With LC-ωPBE-D3(BJ)/SMD//B3LYP-D4, we obtain for the aqueous cleavage of the Si-O bond of SiH3-OSiH3 (a cluster model of hydrogen silsesquioxane) by acid hydrolysis with H3O⁺ (3 further explicit waters, etchant at 1 mol/L, associative path) (remark: this method missed its lab check; probably too high, as the hydronium must stay beside the bond) a maximum Gibbs energy rise from the reactants or any minimum to a later transition state at 25 °C of 73.8 kJ mol⁻¹ and a lg(k/s⁻¹) per bond from Eyring theory at 25 °C and c(etchant) = 1 mol/L of -0.1.

With B2GP-PLYP-D3(BJ)//ωB97X-D3(BJ), we obtain for the gas-phase ion-pair formation e⁻ + NH2OH → NH2⁺ + OH⁻ + e⁻ (parent molecule: hydroxylamine) (remark: not checked against measurements) a thermodynamic threshold energy at 0 K of 11.87 eV.

With r²SCAN-D4//ωB97X-D3(BJ), we obtain for gaseous AlOBr (name: bromooxoaluminium) (remark: not checked against measurements) a vertical ionization energy of 10.02 eV, an AIE of 9.75 eV, a vertical electron affinity (VEA) of 1.07 eV, an EA (adiabatic) of 1.86 eV and a vertical detachment energy (VDE) of the anion of 2.65 eV.

Calculations on cluster of 2 Au atoms on Cu(111) (lowest form found, unreacted with the surface) with DFT-PBEsol (remark: the same calculation in r2SCAN+rVV10 missed its lab check) yield an energy released per atom when isolated adatoms aggregate into the cluster (positive if exothermic) of 0.06 eV, an energy to remove one atom from the cluster as an isolated adatom of 0.11 eV, a formation energy per atom with respect to bulk metal of 0.35 eV and an Eb = (E_slab + n E_atom − E_cluster/slab)/n of 3.38 eV.

With PBEsol ΔSCF on r²SCAN+rVV10 geometries, we obtain for a C atom (in CH3; bonded to 3 H, and to Si of the surface) of reacted AlMeCl2 (split into AlCl2 (on Ni and Si) and CH3 (on Si)) on bare, unpassivated NiSi(010) (space group No. 62, Pnma setting, b shortest) (coverage 0.89 per nm²) (remark: not checked against measurements; the thin slab distorts; the surface is metastable, as it has a lower form; other products may be lower) a core-level C 1s binding-energy shift (relative to C bonded to 3 H and Al in gaseous AlMeCl2, after adding the adsorbate-free surface's work function) of -2.45 eV.

With HSE06 on r²SCAN geometries, we obtain for a Ga atom (neighbours O at 1.84, 1.84 and 1.87 Å; H at 1.61 Å; nearest metal Zn at 3.19 Å; 1.61 Å from the defect) at an O vacancy holding two H (charge 0; as two H on metals; the missing O was bonded to 2 Ga and 1 Zn; nearest metals Zn at 1.9 Å, Ga at 1.9 Å, Ga at 2.1 Å, Ga at 3.0 Å and Ga at 3.1 Å) in amorphous In-Ga-Zn-O (In:Ga:Zn = 1:1:4) (remark: such values missed their lab check; a learned potential made the glass; includes a lasting rearrangement of the glass) a ⁷¹Ga quadrupole coupling C_Q (eQV_zz/h) of -7.9 MHz and a quadrupole asymmetry parameter η of 0.46.

With a mean-field microkinetic model on r²SCAN+rVV10//rev-vdW-DF2 (worse than guessing on published processes), we obtain for thermal ALD Ru on Ru(0001), pulse sequence Ru(EtCp)2 → N₂H₄ (doses: 10 Pa for 2 s then 100 Pa for 10 s, with 5 s purges) (remark: this model missed its lab check; the model has no sink for the precursor's carbon, so any that stays limits growth; no growth of Ru, with solid C favoured; that may be false, as this functional puts deposition too far uphill) a net Ru loading per cycle at T = 100 °C of 0.00 atoms/nm², a net Ru loading per cycle at T = 200 °C of 0.00 atoms/nm² and a net Ru loading per cycle at T = 300 °C of 0.00 atoms/nm².

Calculations on HfCl4 adsorbed on a full inhibitor layer of acetylacetone (enol) (bound by Hacac → C5H7O2* + ½ H2; 3.3 per nm²) on Mo (110), bare (1.54 nm² cell, gas at 10 Pa) with transition-state theory on r²SCAN+rVV10 (remark: not checked against measurements; with estimated vibrations) yield a lg θeq for molecular adsorption at 250 °C, with no reactions considered of -8.6.

Calculations on one H2O molecule in amorphous SiO2 of low density (at one cell's bottleneck, centred 3.04 Å from the nearest atom of the undisturbed glass, closest contact H to O 2.51 Å) with PBE0-D3(BJ) on r²SCAN+rVV10 geometries (remark: not checked against measurements; the glass is a bond-switching model; one of the path's saddles is unconfirmed, so the barrier may be too low; a lower path may be missing) yield an activation energy of permeability (peak of the lowest-barrier path across the glass, gas-phase reference) of -0.26 eV and a diffusion barrier (highest point on the lowest-barrier path through the glass, relative to the lowest-energy site) of 0.22 eV.

Calculations on an interstitial C atom in baddeleyite (zirconium(IV) oxide) (charge +1, spin 1/2, about C1 symmetry, nucleus: O with 4 Zr at 2.10 to 2.26 Å, 2.57 Å from the atom with the most spin) with r²SCAN on HSE06 geometries (remark: this charge is never the stable one; in a test radical the isotropic part was over 25% off the all-electron value) yield an isotropic part of the ¹⁷O hyperfine tensor of -16.8 MHz and an A_dip(¹⁷O) (A∥ = A_iso + 2A_dip) of -2.89 MHz.

Calculations on the Li–Al complex (Liᵢ–Al(Hf)) in baddeleyite-type hafnium(IV) oxide (in its lowest form at each charge) with hybrid DFT (HSE06) (remark: not checked against measurements) yield a lowest eigenvalue of the elastic dipole tensor in charge state 0 (positive for lattice expansion) of -13.6 eV, a second-largest principal component of the elastic dipole tensor for charge state 0 (positive if the defect expands the lattice) of -1.9 eV and a P1 in the 0 charge state (elastic dipole principal values ordered P1 ≥ P2 ≥ P3, positive for dilatation of the crystal) of 0.0 eV.

With HISS, we obtain for O vacancy in the vicinity of the a-InGa₃Zn₂O₈/a-HfO₂ interface (2.5 Å into the amorphous InGa3Zn2O8 from interface 1, at a site bonded to 2 Ga + 1 In) (remark: one site in one model; a metastable level in HSE06; the glass itself may hold the carrier; not converged with the cell's size; the same calculation in HSE06 missed its lab check) a (+1/0) charge transition level above the VBM of amorphous InGa₃Zn₂O₈ of 2.89 eV.